- K2MgPdF6 (space group #12): HSE06 hybrid DFT calculated direct band gap 4.17 eV